First-principles data

We ran DFT-r2SCAN on the Ge-P pair (Ge_Si–P_Si) in β-Si3N4 [P6_3/m] (total magnetic moment 1 μB for q = 0 and 0 μB for q = -1, metastable configuration at q = -1) (remark: one charge is never the lowest (negative U); this method missed its lab check) and found that its (0/-) thermodynamic transition level above the valence band edge is 3.69 eV and its (0/-) thermodynamic transition level below the conduction band edge is 1.30 eV.
We ran DFT-HSE06 on a Cu-on-Ga substitution in cubic Al3GaP4 [P-43m] (atomically ordered alloy) (remark: less sure for a partly filled d or f shell; this method missed its lab check) and found that its (0/-) thermodynamic transition level above the valence band edge is 0.63 eV, its (0/-) thermodynamic transition level below the conduction band edge is 1.67 eV, its (-/2-) thermodynamic transition level above the valence band edge is 1.21 eV and its (-/2-) thermodynamic transition level below the conduction band edge is 1.10 eV.
When La on Zr's site next to N on O's site in ZrSiO4 [I41/amd] (in its lowest form at each charge) is calculated with DFT-r2SCAN (remark: the pair may not be bound; not checked against measurements), the (-/2-) thermodynamic transition level above the valence band edge is 2.12 eV, the linear pressure coefficient of ε(-1/-2) − E_VBM is 12 meV/GPa and the linear pressure coefficient of E_CBM − ε(-1/-2) is 16 meV/GPa.
We ran DFT-HSE06 on an Y-on-Zr substitution in monoclinic ZrO2 [P2_1/c] (total magnetic moment 1 μB for q = 0 and 0 μB for q = -1) (remark: the same atoms are lower as another defect; the host itself traps this carrier about as well) and found that its (0/-) thermodynamic transition level above the valence band edge is 0.52 eV and its (0/-) thermodynamic transition level below the conduction band edge is 4.77 eV.